First-principles data

- Ta(NMe2)5 adsorbed on bare W(110), molecularly adsorbed at 0.88 per nm²: rev-vdW-DF2 (remark: partly dissociated, with a bond stretched by over 18%; at best metastable, as a reacted form is lower in r2SCAN+rVV10) minimum N-W distance between adsorbate N and surface W 2.20 angstrom